First-principles data

Task: estimate the rev-vdW-DF2 result for an atomic Cl adsorbate on the Si termination of NbSi<sub>2</sub>(10-12) after preadsorption of CH<sub>3</sub>O to a surface density of 7.8 per nm² (1.53 nm² cell) (remark: the surface itself rearranges; the layer rearranges into a higher form than its reference, and a lower one may exist).
Answer: nearest-neighbour Cl_ads–Nb_surf distance 2.68 Å